DFT results

compound, case, method, remark, result
gaseous FeCpCl(CO)2, name: dicarbonylchloro(cyclopentadienyl)iron, ωB97X-D3(BJ), -, Hirshfeld partial charge on iron 0.05 e; Hirshfeld partial charge on the cyclopentadienyl (Cp) ligand 0.16 e; Hirshfeld partial charge on chlorine -0.32 e; sum of the C and O Hirshfeld charges in each carbonyl ligand 0.06 e
gaseous FeCpCl(CO)⁻, "quartet, anion of: carbonylchloro(cyclopentadienyl)iron", ωB97X-D3(BJ), a ground state's spin is unsure, Hirshfeld partial charge on iron 0.16 e; Hirshfeld partial charge on the cyclopentadienyl (Cp) ligand -0.46 e; Hirshfeld partial charge on chlorine -0.50 e; Hirshfeld (stockholder) charge of bound CO -0.21 e; Hirshfeld spin density on Fe 2.98; Hirshfeld spin population on the Cp ligand 0.16
gaseous FeF(CO)3⁻, "triplet, anion of: tricarbonylfluoroiron", ωB97X-D3(BJ), -, Hirshfeld partial charge on iron -0.03 e; Hirshfeld partial charge on fluorine -0.42 e; sum of the C and O Hirshfeld charges in each carbonyl ligand -0.18 e; Hirshfeld spin density on Fe 2.09; Hirshfeld spin density on F 0.11; Hirshfeld spin per CO -0.07
gaseous FeCl2(CO)4⁺, "doublet, cation of: tetracarbonyldichloroiron", ωB97X-D3(BJ), -, Hirshfeld partial charge on iron 0.15 e; Hirshfeld charge per Cl atom -0.08 e; sum of the C and O Hirshfeld charges in each carbonyl ligand 0.25 e; Hirshfeld spin density on Fe 0.86; Hirshfeld spin on each Cl 0.10; Hirshfeld spin per CO -0.01
gaseous FeF(CO)4⁻, "singlet, anion of: tetracarbonylfluoroiron", ωB97X-D3(BJ), -, Hirshfeld partial charge on iron -0.11 e; Hirshfeld partial charge on fluorine -0.39 e; minimum Hirshfeld fragment charge of one carbonyl ligand -0.13 e; highest sum of the C and O Hirshfeld charges within one carbonyl ligand -0.12 e
gaseous FeF2(CO)4, name: tetracarbonyldifluoroiron, ωB97X-D3(BJ), a ground state's spin is unsure, Hirshfeld partial charge on iron 0.08 e; Hirshfeld charge per F atom -0.32 e; minimum Hirshfeld fragment charge of one carbonyl ligand 0.11 e; highest sum of the C and O Hirshfeld charges within one carbonyl ligand 0.16 e
gaseous FeCpCl, name: chloro(cyclopentadienyl)iron, ωB97X-D3(BJ), -, Hirshfeld partial charge on iron 0.40 e; Hirshfeld partial charge on the cyclopentadienyl (Cp) ligand -0.10 e; Hirshfeld partial charge on chlorine -0.30 e; Hirshfeld spin density on Fe 3.56; Hirshfeld spin population on the Cp ligand 0.29; Hirshfeld spin density on Cl 0.15
gaseous Fe(CO)3(N2)⁺, "quartet, cation of: tricarbonyl(dinitrogen)iron", ωB97X-D3(BJ), a ground state's spin is unsure, Hirshfeld partial charge on iron 0.23 e; sum of the C and O Hirshfeld charges in each carbonyl ligand 0.19 e; Hirshfeld charge on the dinitrogen ligand 0.20 e; Hirshfeld spin density on Fe 2.78; Hirshfeld spin per CO 0.06; Hirshfeld spin population on the dinitrogen ligand 0.05
gaseous FeH2(CO)2⁺, "quartet, rearranged, cation of: dicarbonyldihydridoiron", ωB97X-D3(BJ), -, Hirshfeld partial charge on iron 0.53 e; minimum Hirshfeld charge on a single H atom 0.10 e; maximum H partial atomic charge (Hirshfeld) 0.11 e; Hirshfeld spin density on Fe 3.01; Hirshfeld spin on each H 0.00
gaseous Fe(NO)2⁺, "doublet, cation of: dinitrosyliron", ωB97X-D3(BJ), -, Hirshfeld partial charge on iron 0.66 e; Hirshfeld charge on each nitrosyl ligand 0.17 e; Hirshfeld spin density on Fe 2.88; Hirshfeld spin population on each nitrosyl ligand -0.94
gaseous FeF2(CO)2⁻, "quartet, anion of: dicarbonyldifluoroiron", ωB97X-D3(BJ), a ground state's spin is unsure, Hirshfeld partial charge on iron 0.15 e; Hirshfeld charge per F atom -0.43 e; sum of the C and O Hirshfeld charges in each carbonyl ligand -0.14 e; Hirshfeld spin density on Fe 3.18; Hirshfeld spin on each F 0.11; Hirshfeld spin per CO -0.20
gaseous FeCpCl⁺, "quartet, cation of: chloro(cyclopentadienyl)iron", ωB97X-D3(BJ), a ground state's spin is unsure, Hirshfeld partial charge on iron 0.51 e; Hirshfeld partial charge on the cyclopentadienyl (Cp) ligand 0.62 e; Hirshfeld partial charge on chlorine -0.12 e; Hirshfeld spin density on Fe 3.26; Hirshfeld spin population on the Cp ligand -0.45; Hirshfeld spin density on Cl 0.18
gaseous FeS⁻, "sextet, anion of: iron monosulfide", ωB97X-D3(BJ), a ground state's spin is unsure, Hirshfeld partial charge on iron -0.24 e; Hirshfeld partial charge on sulfur -0.76 e; Hirshfeld spin density on Fe 4.63; Hirshfeld spin density on S 0.36
gaseous FeI(CO)4, name: tetracarbonyliodoiron, ωB97X-D3(BJ), -, Hirshfeld partial charge on iron -0.03 e; Hirshfeld partial charge on iodine -0.18 e; minimum Hirshfeld fragment charge of one carbonyl ligand 0.04 e; highest sum of the C and O Hirshfeld charges within one carbonyl ligand 0.06 e; Hirshfeld spin density on Fe 0.89; Hirshfeld spin density on I 0.08
gaseous Fe(allyl)⁻, "quintet, anion of: (allyl)iron", ωB97X-D3(BJ), -, Hirshfeld partial charge on iron -0.38 e; allyl ligand charge (Hirshfeld) -0.62 e; Hirshfeld spin density on Fe 3.89; Hirshfeld spin population on the allyl ligand 0.11
gaseous Fe(C4H6), name: (butadiene)iron, ωB97X-D3(BJ), -, Hirshfeld partial charge on iron 0.30 e; Hirshfeld charge on the butadiene ligand -0.30 e; Hirshfeld spin density on Fe 3.74; Hirshfeld spin population on the butadiene ligand 0.26
gaseous FeF2(CO)⁺, "sextet, cation of: carbonyldifluoroiron", ωB97X-D3(BJ), -, Hirshfeld partial charge on iron 0.98 e; Hirshfeld charge per F atom -0.16 e; Hirshfeld (stockholder) charge of bound CO 0.35 e; Hirshfeld spin density on Fe 4.22; Hirshfeld spin on each F 0.35; Hirshfeld spin population of the CO ligand 0.08
gaseous FeCp(SiH3)(CO)⁺, "doublet, rearranged, cation of: carbonyl(cyclopentadienyl)(silyl)iron", ωB97X-D3(BJ), a ground state's spin is unsure, Hirshfeld partial charge on iron 0.10 e; Hirshfeld spin density on Fe 1.04
gaseous Fe(PF3)3⁻, "quartet, anion of: tris(trifluorophosphine)iron", ωB97X-D3(BJ), a ground state's spin is unsure, Hirshfeld partial charge on iron -0.35 e; Hirshfeld charge on each trifluorophosphine ligand -0.22 e; Hirshfeld spin density on Fe 2.63; Hirshfeld spin population on each trifluorophosphine ligand 0.12
gaseous FeH(CO)⁻, "triplet, anion of: carbonylhydridoiron", ωB97X-D3(BJ), -, Hirshfeld partial charge on iron -0.24 e; Hirshfeld partial charge on hydrogen -0.27 e; Hirshfeld (stockholder) charge of bound CO -0.49 e; Hirshfeld spin density on Fe 2.62; Hirshfeld spin density on H -0.01; Hirshfeld spin population of the CO ligand -0.61
gaseous Fe(CO)4(PH3), name: tetracarbonyl(phosphine)iron, ωB97X-D3(BJ), -, Hirshfeld partial charge on iron -0.12 e; minimum Hirshfeld fragment charge of one carbonyl ligand -0.05 e; highest sum of the C and O Hirshfeld charges within one carbonyl ligand 0.02 e; Hirshfeld charge of the phosphine ligand 0.26 e
gaseous FeI2(CO)3, name: tricarbonyldiiodoiron, ωB97X-D3(BJ), a ground state's spin is unsure, Hirshfeld partial charge on iron 0.04 e; Hirshfeld charge per I atom -0.17 e; minimum Hirshfeld fragment charge of one carbonyl ligand 0.08 e; highest sum of the C and O Hirshfeld charges within one carbonyl ligand 0.15 e; Hirshfeld spin density on Fe 1.89; Hirshfeld spin on each I 0.06
gaseous FeBr2(CO)4⁻, "doublet, anion of: dibromotetracarbonyliron", ωB97X-D3(BJ), -, Hirshfeld partial charge on iron -0.08 e; Hirshfeld charge per Br atom -0.51 e; sum of the C and O Hirshfeld charges in each carbonyl ligand 0.02 e; Hirshfeld spin density on Fe 0.98; Hirshfeld spin on each Br 0.08; Hirshfeld spin per CO -0.04
gaseous FeF2(CO)3⁺, "sextet, cation of: tricarbonyldifluoroiron", ωB97X-D3(BJ), a ground state's spin is unsure, Hirshfeld partial charge on iron 0.65 e; Hirshfeld charge per F atom -0.21 e; minimum Hirshfeld fragment charge of one carbonyl ligand 0.25 e; highest sum of the C and O Hirshfeld charges within one carbonyl ligand 0.28 e; Hirshfeld spin density on Fe 4.14; Hirshfeld spin on each F 0.32